r²SCAN+rVV10 run on Si(001)-2x1:Cl, reaction H2(g) + Cl* → H* + HCl(g) (exchange with a surface group; the two bonds swap partners) at a surface Ge atom next to Si, cell cross-section 2.36 nm² parallel to the surface (remark: other bonds change too) finished: new H-Ge bond length in the product = 1.53 Å
r²SCAN+rVV10 run on otherwise clean Ge(001)-2×1 at ε∥ = −3.0%, reaction BH2* → BH* + H* (decomposition of an adsorbed fragment; the group's H moves to a surface Ge atom that is two bonds from its site, and its B atom bonds to a surface Ge atom that is bonded to its site) at the two atoms of one dimer (Ge-BH2 and Ge-H), cell cross-section 2.41 nm² parallel to the surface (remark: the surface rearranged as it relaxed) finished: new H-Ge bond length in the product = 1.54 Å, new B-Ge bond length in the product = 2.04 Å